Calculated properties

NbS₂I₂ [C2/m] | DFT-HSE06 | calculated band gap Eg 2.16 eV
potassium hexafluorovanadate(V) [R3̄] | r2SCAN shifted to the HSE06 gap | ordinary-ray index of refraction at a wavelength of 589 nm 1.70 | real part of the refractive index for E ∥ c at 589 nm 1.71
Ba₆As₃IBr₂ [C2/m] | r2SCAN+rVV10 | mean atoms-in-molecules (AIM) basin volume for Ba 30.5 Å3 | mean atoms-in-molecules (AIM) basin volume for As 47.6 Å3 | mean atoms-in-molecules (AIM) basin volume for I 53.3 Å3 | mean atoms-in-molecules (AIM) basin volume for Br 45.9 Å3
K₂Na(O₂)₄ [P1̄] | DFT-r2SCAN | fully spin-polarised energy range at the top of the valence band 0.60 eV | CBM offset between the two spin channels 4.20 eV
dimolybdenum carbide [R3̄m] | DFT-r2SCAN | average Mo Bader charge 0.73 e | average C Bader charge -1.46 e
YPtAl₃ [Pnma] | DFT-r2SCAN | unscreened intraband plasma energy 3.55 eV | unscreened plasma energy (minimum over polarisation directions) 2.43 eV | lowest plasmon frequency 15.69 eV | solar absorptance of an opaque sample 45 % | daylight transmittance of a 10 nm film 27 % | width of the hyperbolic frequency range 0.00 eV
Ca₂InGa₂ [C2/m] | DFT-r2SCAN | absorption cross section per unit volume of a small sphere in water from 400 to 700 nm 14 μm²/μm³ | absorption cross section per unit volume of a small sphere in water from 700 to 1350 nm 4.7 μm²/μm³
LaAsSe₃ [Pnma] | r2SCAN + spin-orbit coupling | valence-band spin-splitting energy 0.00 meV | α (VB spin splitting) 0.00 eV Å | energy separation of the spin-split conduction bands 0.00 meV | CB spin-splitting coefficient α 0.00 eV Å
CsTlMoCl₆ [P312] | r2SCAN+U+rVV10 | density of states effective mass for electrons 6.8 mₑ | Nc at 300 K 4.4e+20 cm⁻³ | E(next same-spin CB) − E(lowest CB) 1.38 eV | valence-band hole effective mass 2.2 mₑ | hole DOS effective mass 4.7 mₑ | VB effective density of states at 300 K 2.5e+20 cm⁻³
Ag₃Mn₃TiS₈ [R3̄m] | DFT-r2SCAN | number of 4d electrons per silver atom in filled states 9.8 | occupied Ag 4d band centre relative to EF -3.77 eV | number of 3d electrons per manganese atom in filled states 5.2 | occupied Mn 3d band centre relative to EF -3.45 eV | number of 3d electrons per titanium atom in filled states 2.5 | occupied Ti 3d band centre relative to EF -3.44 eV
MgCu₂Al [Fm3̄m] | DFT-r2SCAN | mean atoms-in-molecules (AIM) basin volume for Mg 5.2 Å3 | mean atoms-in-molecules (AIM) basin volume for Cu 19.3 Å3 | mean atoms-in-molecules (AIM) basin volume for Al 11.4 Å3
Ba₆Sb₃P [P2₁/c] | r2SCAN+rVV10 | K/μ 2.70 | speed of sound (longitudinal) 2.94 km/s | transverse sound velocity 1.46 km/s | Debye sound velocity vD 1.64 km/s | characteristic Debye temperature Θ 137 K | minimum phonon thermal conductivity 0.26 W/m-K